We ran HSE06 on the fluorine-nitrogen pair (F_O–N_O) in monoclinic zirconium(IV) oxide (#14) (lowest-energy structure taken separately for each charge) (remark: the pair may not be bound; the supercell may bias an open shell's anisotropy; not checked against measurements) and found that its lowest principal value of the elastic dipole (positive if it expands the crystal) (charge +3, Fermi level at the valence band top) is -0.5 eV, its middle principal value of the elastic dipole (positive if it expands the crystal) (charge +3, Fermi level at the valence band top) is 8.1 eV and its highest principal value of the elastic dipole (positive if it expands the crystal) (charge +3, Fermi level at the valence band top) is 12.8 eV.
We ran optB88-vdW//rev-vdW-DF2 on the reaction CCHO* → CCO* + H* on Mo(321) (remark: the same calculation in rev-vdW-DF2 missed its lab check) and found that its activation barrier from the adsorbed reactant is 0.90 eV.